La₂Ge [P6₃/mmc, hexagonal]
functional: PET-OMat-S (machine-learned potential)
G_VRH: 18.13 GPa
Hill-averaged Young's modulus: 48.49 GPa
C11: 70.54 GPa
C12: 51.64 GPa
C13: 29.87 GPa
C33: 83.56 GPa